r2SCAN meta-GGA predicts that RbGa3O5 in P212121 has a volume per atom of 14.9 Å³/atom.

r2SCAN meta-GGA predicts that Co₁₅Pt₅Cu₃Ga in P-3m1, trigonal (remark: the magnetic order is undecided) has a total magnetic moment per atom of 1.25 Bohr magnetons per atom.

r²SCAN+rVV10 gives the (010) surface of Ga2AlN3 in Cmc21 a specific surface energy of 2.26 J m⁻².

the study of a defect in DD-RSH-CAM (on r²SCAN's structures) predicts that an O vacancy (VO) in Ac₂O₃ (actinium(III) oxide) in P-3m1, trigonal has a donor ionization energy of the anion vacancy relative to the conduction band edge from DD-RSH-CAM of 1.14 eV, a defect acceptor ionization energy E_A − E_V from DD-RSH-CAM of 5.48 eV and a depth of the deepest CTL from the closest band edge (DD-RSH-CAM functional) of 1.88 eV.

r²SCAN+rVV10 predicts that SrCaBi6 in Fm-3m has a shear modulus of elasticity of 13 GPa and a Young's modulus of elasticity of 36 GPa.

r2SCAN meta-GGA gives Sc₄NbC₄ in C2/m, monoclinic (remark: the magnetic order is undecided) a largest site-resolved magnetic moment of 0.06 μB, a magnetic polarization J of 0.09 T and a magnitude of the spin polarisation of the Fermi-level density of states of 13 %.

HSE06+MBD-FI (on r²SCAN+U+rVV10's structures) gives CoTeO₃ (cobalt(II) tellurite) in R-3, rhombohedral (scheme: MBD-FI, parts: layers) a HSE06 exfoliation energy per unit area with many-body dispersion (MBD-FI) of 11.3 meV Å⁻².

r²SCAN+rVV10 gives MgAs₂O₆ in P-31m, trigonal a total magnetic moment per atom of 0.00 Bohr magnetons per atom.

HSE06 hybrid DFT gives Cu₂MgSiSe₄ in I-42m, tetragonal a valence-band N_v*K* at the HSE06 level of 1.0, a smallest eigenvalue of the HSE06 hole effective mass tensor of 0.78 mₑ, a HSE06 hole effective mass along the heaviest direction of 0.97 mₑ, a smallest HSE06 direct gap between the top two valence bands near the band edge of 0.05 eV, an assured p-type complexity factor at the HSE06 level of 1.0 and an assured DOS mass m_d* for holes from HSE06 of 0.82 mₑ.

r2SCAN meta-GGA gives YPtIn in P-62m, hexagonal a total magnetic moment per atom of 0.00 Bohr magnetons per atom.

r2SCAN meta-GGA gives BaTb₂O₄ in C2/m, monoclinic an optical dielectric constant of 4.07.

r2SCAN meta-GGA predicts that NiP in Cmc21 has a formation energy per atom of -0.44 eV/atom.

HSE06 with spin-orbit coupling where it matters, at 300 K predicts that Ag4SnGe3P4H12I8Br4 in P1 has a m*_DOS,h (HSE06) of 0.92 mₑ.

r2SCAN meta-GGA gives the (103) surface of Ta7WSi16 in F222 a specific surface energy of 1.93 J m⁻².

r2SCAN meta-GGA predicts that LaBiAl₂O₆ in R3, rhombohedral has a formation energy per atom of -2.93 eV/atom.

r²SCAN+rVV10 gives LuTaOs₂(331) in Fm-3m, cubic a workfunction of 4.09 eV.